DFT results

[r²SCAN] N5Ti4V (space group I4/m), interstitial hydrogen (H_i): E_bind (single H interstitial) = -2.25 eV, V(host + one H atom) − V(host) = 4.3 Å3, net cell magnetic moment change ΔM for one added H atom = 0.07 μB